{"compound": "Zr3MoRh2", "space_group": "P-3m1", "system": "palladium substituting for rhodium (PdRh) (site 1 of 3), 1/12 substitution", "method": "r2SCAN", "energy of substitution [eV]": 0.60}
{"compound": "Ti3MoIr", "space_group": "Cmcm", "method": "r2SCAN+SOC", "remark": "doubtful: it includes the strain energy of another functional's geometry", "enthalpy of formation [eV per atom]": -0.56}